{"formula": "ordered Ge0.25Si0.75", "sg": "P3m1, #156", "case": "+2.4% (0001) biaxial strain, out-of-plane dimension fixed", "xc": "Tersoff (force field)", "E(ε) − E(0) [meV/atom]": 16.21, "mean biaxial stress (tension positive) [GPa]": 4.983}